- Hf₃SiC [Pm3̄m]: r²SCAN atomic volume 17.1 Å3/atom
- ScHfIr₂ [P4/mmm]: r²SCAN atomic volume 17.1 Å3/atom
- Ca₄BiTe₂Br [I4/mmm]: PET-OMat-S (machine-learned potential) atomic volume 32.8 Å3/atom
- VMo₂Mn [F4̄3m]: AM05 atomic volume 13.4 Å3/atom